NiSi(010) (Pnma, b < a and b < c) with 7.1 N atoms per nm² adsorbed on the clean surface, reaction NH3(g) → N(surface) + 3/2 H2(g), periodic surface cell, 1.13 nm² in area by r²SCAN+rVV10 (remark: not checked against measurements; a rebuilt layer, which a real surface needn't reach; the starting surface has a lower form) => average ΔE of reaction over the coverage range from zero to the present coverage -0.21 eV
F-covered 4H-SiC(11-20) (bare starting surface, 1.9 F nm⁻²), reaction HF(g) → F(surface) + 1/2 H2(g), periodic surface cell, 1.07 nm² in area by RPBE//r²SCAN+rVV10 (remark: r2SCAN+rVV10 missed its lab check on metals) => average ΔE of reaction over the coverage range from zero to the present coverage -1.43 eV
surface obtained from the bare (111) face of bixbyite-structured Y<sub>2</sub>O<sub>3</sub> by exchanging 3.1 O per nm² for 2 Br apiece, reaction O(surface) + 2 HBr(g) → 2 Br(surface) + H2O(g), periodic surface cell, 1.94 nm² in area by r²SCAN+rVV10 (remark: not checked against measurements; a rebuilt layer, which a real surface needn't reach) => average ΔE of reaction over the coverage range from zero to the present coverage -3.26 eV, mean ΔE<sub>rxn</sub> from 1.5 nm⁻² up to this coverage -2.64 eV
GaN(10-10), with one OH on each top Ga and one H on each top N, after replacing 2.0 OH per nm² by F, reaction OH(surface) + 1/2 F2(g) → F(surface) + 1/2 O2(g) + 1/2 H2(g), 0.99 nm² cell by HSE06//r²SCAN+rVV10 (remark: not checked against measurements) => average ΔE of reaction over the coverage range from zero to the present coverage -0.58 eV
initially bare Si0.5Ge0.5(100), with buckled dimers (p(2×2)), after adsorbing 1.6 O per nm², reaction 1/2 O2(g) → O(surface), 1.23 nm² cell by r²SCAN+rVV10 (remark: this method missed its lab check on metals; a rebuilt layer, which a real surface needn't reach; one random arrangement of the alloy) => average ΔE of reaction over the coverage range from zero to the present coverage -3.89 eV, mean ΔE<sub>rxn</sub> from 0.8 nm⁻² up to this coverage -3.94 eV
monolayer MoS2, after adsorbing 2.9 H per nm², reaction 1/2 H2(g) → H(surface), 1.40 nm² cell by rev-vdW-DF2//r²SCAN+rVV10 (remark: not checked against measurements; a rebuilt layer, which a real surface needn't reach) => average ΔE of reaction over the coverage range from zero to the present coverage 1.08 eV, mean ΔE<sub>rxn</sub> from 1.4 nm⁻² up to this coverage 0.86 eV
Ge(100)-(2×1), with one H on each dimer atom, after adsorbing 1.6 O per nm², reaction 1/2 O2(g) → O(surface), 1.28 nm² cell by rev-vdW-DF2//r²SCAN+rVV10 (remark: r2SCAN+rVV10 missed its lab check on metals; a rebuilt layer, which a real surface needn't reach) => average ΔE of reaction over the coverage range from zero to the present coverage -2.53 eV, mean ΔE<sub>rxn</sub> from 0.8 nm⁻² up to this coverage -2.61 eV
O/Pd(111) with 11.4 O atoms nm⁻² adsorbed on the originally clean surface, reaction H2O(g) → O(surface) + H2(g), periodic surface cell, 0.79 nm² in area by r²SCAN+rVV10 (remark: this method missed its lab check; a rebuilt layer, which a real surface needn't reach; its electronic state is in doubt; r2SCAN+rVV10's magnetism here may be an artefact) => average ΔE of reaction over the coverage range from zero to the present coverage 1.50 eV
S/Cu(100) with 1.0 S atoms nm⁻² adsorbed on the originally clean surface, reaction 1/2 S2(g) → S(surface), periodic surface cell, 1.01 nm² in area by r²SCAN+rVV10 (remark: this method missed its lab check) => average ΔE of reaction over the coverage range from zero to the present coverage -2.86 eV
H/Rh(111) with 24.1 H atoms nm⁻² adsorbed on the originally clean surface, reaction 1/2 H2(g) → H(surface), periodic surface cell, 0.75 nm² in area by RPBE//r²SCAN+rVV10 (remark: r2SCAN+rVV10 missed its lab check; a rebuilt layer, which a real surface needn't reach; r2SCAN+rVV10's magnetism here may be an artefact) => average ΔE of reaction over the coverage range from zero to the present coverage -0.11 eV, mean ΔE<sub>rxn</sub> from 16.1 nm⁻² up to this coverage 0.29 eV
H-adsorbed β-Si<sub>3</sub>N<sub>4</sub>(10-10) (9.1 atoms/nm² added to the pristine surface), reaction 1/2 H2(g) → H(surface), periodic surface cell, 1.32 nm² in area by HSE06//r²SCAN+rVV10 (remark: not checked against measurements; a rebuilt layer, which a real surface needn't reach) => average ΔE of reaction over the coverage range from zero to the present coverage -1.59 eV, mean ΔE<sub>rxn</sub> from 6.0 nm⁻² up to this coverage -1.43 eV
rearranged form of bare C54-TiSi2(001), after adsorbing 0.6 N per nm², reaction 1/2 N2(g) → N(surface), 1.57 nm² cell by r²SCAN+rVV10 (remark: not checked against measurements; a rebuilt layer, which a real surface needn't reach) => average ΔE of reaction over the coverage range from zero to the present coverage -1.76 eV
initially bare InP(110), after adsorbing 10.9 Cl per nm², reaction Cl(g) → Cl(surface), 1.47 nm² cell by HSE06//r²SCAN+rVV10 (remark: r2SCAN+rVV10 missed its lab check on metals; a rebuilt layer, which a real surface needn't reach) => average ΔE of reaction over the coverage range from zero to the present coverage -2.80 eV
I/Ir(100) with 10.2 I atoms nm⁻² adsorbed on the originally clean surface, reaction 1/2 I2(g) → I(surface), periodic surface cell, 1.18 nm² in area by rev-vdW-DF2//r²SCAN+rVV10 (remark: r2SCAN+rVV10 missed its lab check; a rebuilt layer, which a real surface needn't reach) => average ΔE of reaction over the coverage range from zero to the present coverage -1.35 eV, mean ΔE<sub>rxn</sub> from 6.8 nm⁻² up to this coverage -0.29 eV
fluorinated anatase TiO<sub>2</sub>(001) (4.7 nm⁻² terminal F) after O→F exchange of 0.8 O nm⁻², 2 F per O, reaction O(surface) + 2 HF(g) → 2 F(surface) + H2O(g), periodic surface cell, 1.28 nm² in area by RPBE//r²SCAN+rVV10 (remark: not checked against measurements; a rebuilt layer, which a real surface needn't reach) => average ΔE of reaction over the coverage range from zero to the present coverage -0.85 eV
Cl-adsorbed Si(111) (θ = 2.6 Cl/nm², clean starting surface: 2×2 with adatoms and rest atoms), reaction 1/2 Cl2(g) → Cl(surface), periodic surface cell, 1.53 nm² in area by rev-vdW-DF2//r²SCAN+rVV10 (remark: r2SCAN+rVV10 missed its lab check on metals; a rebuilt layer, which a real surface needn't reach) => average ΔE of reaction over the coverage range from zero to the present coverage -2.64 eV, mean ΔE<sub>rxn</sub> from 1.3 nm⁻² up to this coverage -2.77 eV
rearranged form of bare monoclinic ZrO2(001), after replacing 8.4 O per nm² by S, reaction O(surface) + H2S(g) → S(surface) + H2O(g), periodic surface cell, 1.07 nm² in area by rev-vdW-DF2//r²SCAN+rVV10 (remark: not checked against measurements; a rebuilt layer, which a real surface needn't reach) => average ΔE of reaction over the coverage range from zero to the present coverage 0.22 eV, mean ΔE<sub>rxn</sub> from 5.6 nm⁻² up to this coverage 0.70 eV
diamond(111), with one H on each top C atom, after adsorbing 9.1 O per nm², reaction H2O(g) → O(surface) + H2(g), 0.88 nm² cell by r²SCAN+rVV10 (remark: this method missed its lab check on metals) => average ΔE of reaction over the coverage range from zero to the present coverage 0.64 eV
initially bare GaAs(110), after adsorbing 0.7 O per nm², reaction H2O(g) → O(surface) + H2(g), 1.35 nm² cell by r²SCAN+rVV10 (remark: this method missed its lab check on metals; a rebuilt layer, which a real surface needn't reach) => average ΔE of reaction over the coverage range from zero to the present coverage 0.76 eV
α-Al<sub>2</sub>O<sub>3</sub>(0001) (initially bare) at a coverage of 7.3 HBr/nm², reaction HBr(g) → HBr(surface, split or whole), periodic surface cell, 1.37 nm² in area by r²SCAN+rVV10 (remark: not checked against measurements; a rebuilt layer, which a real surface needn't reach) => mean ΔE<sub>rxn</sub> from 5.1 nm⁻² up to this coverage -0.34 eV
initially bare monoclinic WO3(001), after adsorbing 3.7 HCl per nm², reaction HCl(g) → HCl(surface, split or whole), 1.08 nm² cell by r²SCAN+rVV10 (remark: not checked against measurements) => average ΔE of reaction over the coverage range from zero to the present coverage -0.93 eV, mean ΔE<sub>rxn</sub> from 2.8 nm⁻² up to this coverage -0.95 eV
CoSi<sub>2</sub>(111) with an Si-Co-Si surface trilayer, originally bare, with an adsorbed F density of 3.6 atoms nm⁻², reaction HF(g) → F(surface) + 1/2 H2(g), periodic surface cell, 1.10 nm² in area by rev-vdW-DF2//r²SCAN+rVV10 (remark: not checked against measurements) => average ΔE of reaction over the coverage range from zero to the present coverage -1.25 eV
S/Al(100) with 3.1 S atoms nm⁻² adsorbed on the originally clean surface, reaction 1/2 S2(g) → S(surface), periodic surface cell, 1.27 nm² in area by r²SCAN+rVV10 (remark: this method missed its lab check; a rebuilt layer, which a real surface needn't reach) => average ΔE of reaction over the coverage range from zero to the present coverage -2.69 eV, mean ΔE<sub>rxn</sub> from 0.8 nm⁻² up to this coverage -2.78 eV
ZrN (100) surface, bare before adsorption, with 1.2 × 10¹⁴ O atoms/cm² adsorbed, reaction H2O(g) → O(surface) + H2(g), periodic surface cell, 0.84 nm² in area by r²SCAN+rVV10 (remark: not checked against measurements; a rebuilt layer, which a real surface needn't reach) => average ΔE of reaction over the coverage range from zero to the present coverage -1.15 eV
initially bare Ru(10-10), after adsorbing 13.1 Cl per nm², reaction Cl(g) → Cl(surface), 0.92 nm² cell by r²SCAN+rVV10 (remark: this method missed its lab check; a rebuilt layer, which a real surface needn't reach; r2SCAN+rVV10's magnetism here may be an artefact) => average ΔE of reaction over the coverage range from zero to the present coverage -3.23 eV
tetragonal SrTiO<sub>3</sub>(001) surface with SrO termination, bare to begin with, plus 14.9 adsorbed HF per nm², reaction HF(g) → HF(surface, split or whole), periodic surface cell, 1.21 nm² in area by r²SCAN+rVV10 (remark: not checked against measurements; a rebuilt layer, which a real surface needn't reach) => average ΔE of reaction over the coverage range from zero to the present coverage -1.69 eV, mean ΔE<sub>rxn</sub> from 9.9 nm⁻² up to this coverage -1.48 eV
initially bare rutile SnO2(110), after replacing 1.6 O per nm² by S, reaction O(surface) + H2S(g) → S(surface) + H2O(g), periodic surface cell, 1.29 nm² in area by r²SCAN+rVV10 (remark: not checked against measurements; sensitive to the slab's thickness) => average ΔE of reaction over the coverage range from zero to the present coverage -0.67 eV, mean ΔE<sub>rxn</sub> from 0.8 nm⁻² up to this coverage -0.64 eV
initially bare cubic TaN(100), after adsorbing 20.8 F per nm², reaction 1/2 F2(g) → F(surface), 0.77 nm² cell by RPBE//r²SCAN+rVV10 (remark: not checked against measurements; a rebuilt layer, which a real surface needn't reach; r2SCAN+rVV10's magnetism here may be an artefact; the slab may be too thin; the starting surface has a lower form) => average ΔE of reaction over the coverage range from zero to the present coverage -4.19 eV, mean ΔE<sub>rxn</sub> from 15.6 nm⁻² up to this coverage -4.02 eV
initially bare Nb(110), after adsorbing 6.5 S per nm², reaction 1/2 S2(g) → S(surface), 0.92 nm² cell by RPBE//r²SCAN+rVV10 (remark: r2SCAN+rVV10 missed its lab check) => average ΔE of reaction over the coverage range from zero to the present coverage -3.37 eV, mean ΔE<sub>rxn</sub> from 4.3 nm⁻² up to this coverage -2.75 eV
O/Ta(110) with 4.3 O atoms nm⁻² adsorbed on the originally clean surface, reaction 1/2 O2(g) → O(surface), periodic surface cell, 0.92 nm² in area by r²SCAN+rVV10 (remark: this method missed its lab check) => average ΔE of reaction over the coverage range from zero to the present coverage -5.40 eV, mean ΔE<sub>rxn</sub> from 3.3 nm⁻² up to this coverage -5.29 eV
F/W(100) with 2.5 F atoms nm⁻² adsorbed on the originally clean surface, reaction F(g) → F(surface), periodic surface cell, 0.80 nm² in area by r²SCAN+rVV10 (remark: this method missed its lab check; r2SCAN+rVV10's magnetism here may be an artefact) => average ΔE of reaction over the coverage range from zero to the present coverage -5.64 eV
Br/Mo(211) with 2.1 Br atoms nm⁻² adsorbed on the originally clean surface, reaction 1/2 Br2(g) → Br(surface), periodic surface cell, 0.97 nm² in area by RPBE//r²SCAN+rVV10 (remark: r2SCAN+rVV10 missed its lab check; its electronic state is in doubt; r2SCAN+rVV10's magnetism here may be an artefact) => average ΔE of reaction over the coverage range from zero to the present coverage -2.70 eV, mean ΔE<sub>rxn</sub> from 1.0 nm⁻² up to this coverage -2.75 eV